DFT results

DFT-HSE06 predicts that a neutral Sr-on-Y antisite (6-fold site) in SrCaY4S8 [R3m] (28-atom cell, from the pure elements) (remark: doubtful: it includes the strain energy of another functional's geometry) has a defect formation energy of 3.30 eV.

N12 predicts that the ordered Mg1.5Zn1.5Ga(010) surface [Cmcm] (t_film = 10.2 Å) has a work function of 3.46 eV.